1. Sc7GaN8 [P4/mmm]: GGA-PBEsol shear modulus (VRH average) 157.9 GPa, aggregate Young's modulus Y (VRH) 379.5 GPa, C11 428.8 GPa, C12 86.01 GPa, C13 118.1 GPa, C33 405.7 GPa
2. LiBa2AgP2 [No. 187]: OFR2 E_f -0.93 eV/atom
3. Pd7Au [Fm-3m]: GFN1-xTB (tight binding) lowest optical phonon frequency at Γ (imaginary shown as negative) 82.55 cm-1
4. alpha-PbO2-type titanium dioxide, +1.2% uniaxial strain along [010]: Buckingham (force field) strain energy 0.984 meV per atom, uniaxial stress (tension positive) 2.637 GPa
5. Ba2LiAuO4 [No. 123]: SCAN+rVV10 theoretical VBM–CBM gap 1.35 eV
6. double perovskite LiLa2NbO6, +1% biaxial strain in the (001) plane: r2SCAN+D3(BJ) (remark: without LO-TO splitting) ω_max(Γ) 719 cm-1
7. SnSi2CGe2 [I-4m2]: MS-B86bl (remark: doubtful) electronic density of states near the Fermi level (within about 0.2 eV) 0.298 states/eV per atom
8. ordered Ge0.5Sn2.5C [No. 25]: GGA-PBEsol E_f 0.56 eV/atom
9. Cs2CdBr [No. 63]: GGA-PBEsol bulk modulus 8 GPa
10. MoPd3 [No. 194]: PET-OMAD-S (machine-learned potential) bulk modulus 224 GPa
11. RbNa2TaSe4 [No. 121]: GGA-PBEsol E_f -0.98 eV/atom
12. K3RbPd2H4 [Amm2]: DFT-LDA hole effective mass (harmonic mean over directions) 1.270 m_e
13. Hf2SnAs3 [No. 115]: r2SCAN meta-GGA electronic density of states near the Fermi level (within about 0.2 eV) 0.290 states/eV per atom, free-carrier plasma energy averaged over all directions 4.173 eV, bare in-plane plasma frequency ωp,ab 4.831 eV, c-axis Drude plasma frequency 2.356 eV, orientation-averaged ρλ product 21.00 10⁻¹⁶ Ω m², basal-plane ρλ 16.91 10⁻¹⁶ Ω m²
14. IrPtGe [F-43m]: HSE06 hybrid DFT (remark: doubtful: it includes the strain energy of another functional's geometry) E_f -0.42 eV/atom
15. Pb4Se2STe [No. 8]: HSE06 hybrid DFT theoretical minimum direct band gap 0.931 eV
16. Pb3SeTe2 [No. 71], -1% biaxial strain in the (001) plane: BEEF-vdW atomic volume 34.2 A^3/atom